Computed values

| formula | symmetry | functional | density of states within about 0.4 eV of the Fermi energy [states/eV per atom] | G_Hill [GPa] | Young's modulus E in the Hill approximation [GPa] | c11 [GPa] | c12 [GPa] | c13 [GPa] |
|---|---|---|---|---|---|---|---|---|
| W2Nb2S7Te | #156 | rVV10 | 0.454 | 16.41 | 44.06 | 112.8 | 49.78 | 18.08 |